According to PBEsol ΔSCF on r2SCAN+rVV10 geometries, a surface Rh atom (bonded to 9 Rh, and to P of the adsorbate; 0.2 Å above the adsorbate-free surface's top heavy atom) beside intact adsorbed PH3 on Rh(111) (clean surface) (coverage 1.01 per nm²) (remark: its lab check passed, but had no case like this; at best metastable, as a reacted form is lower) has a Rh 3d5/2 core-electron binding energy (CEBE) from E_F on a scale anchored to one measured line of 307.23 eV and a Rh 3d5/2 relative binding energy (substrate line set to zero) of 0.01 eV.